With HSE06, we obtain for Co incorporated on the Zr sublattice in monoclinic O2Zr (charge +2, spin 5/2, about C1 symmetry, nucleus: Co with 6 O at 1.73 to 2.18 Å, part of the defect and with the most spin) (remark: not checked against measurements; a lower, rearranged state exists; the ground state is unsure) a quadrupole coupling eQVzz/h of ⁵⁹Co of 145 MHz and a field-gradient asymmetry η of 0.51. Calculations on Co on Ti's site in anatase TiO2 [I41/amd] (charge +1, spin 1, about Cs symmetry, nucleus: Co with 6 O at 1.77 to 1.94 Å, part of the defect and with the most spin) with PBEsol on HSE06 geometries (remark: not checked against measurements; a lower, rearranged state exists; another electronic state than HSE06's) yield a quadrupole coupling eQVzz/h of ⁵⁹Co of -41.0 MHz. Calculations on interstitial Co in diamond-cubic Ge [Fd-3m] (at the measured lattice, charge +1, spin 1, about Td symmetry, nucleus: Co with 10 Ge at 2.52 to 2.85 Å, part of the defect and with the most spin) with r2SCAN on HSE06 geometries (remark: not checked against measurements) yield a quadrupole coupling eQVzz/h of ⁵⁹Co of 0.00 MHz. Calculations on Co incorporated on the B sublattice in BN [F-43m, #216] (charge 0, spin 1, about Cs symmetry, nucleus: Co with 4 N at 1.77 to 1.79 Å, part of the defect and with the most spin) with r2SCAN on HSE06 geometries (remark: not checked against measurements; the sign means little, as η is near 1) yield a quadrupole coupling eQVzz/h of ⁵⁹Co of -41.1 MHz. Calculations on Co incorporated on the Hf sublattice in ordered Hf0.5Zr0.5O2 [Pc, #7] (polar orthorhombic phase, Hf and Zr in alternate (001) planes, charge -1, spin 2, about C1 symmetry, nucleus: Co with 6 O at 1.86 to 2.22 Å, part of the defect and with the most spin) with PBEsol on HSE06 geometries (remark: not checked against measurements) yield a quadrupole coupling eQVzz/h of ⁵⁹Co of 157 MHz.